{"formula": "amorphous In-Ga-Zn oxide (In:Ga:Zn = 1:4:1)", "case": "O atom (bonded to 3 Ga; 3.51 Å from the defect) at interstitial H (charge -1; as a hydroxyl; nearest metals Ga at 2.3 Å, Ga at 2.4 Å, Ga at 2.6 Å, Ga at 2.7 Å and Ga at 2.8 Å)", "xc": "HSE06 on r2SCAN geometries", "remark": "such values missed their lab check; a learned potential made the glass; metals trap two of the electrons, and in HSE06 such forms are almost never as stable as charge +1; includes a lasting rearrangement of the glass", "¹⁷O QCC (C_Q) [MHz]": 3.64}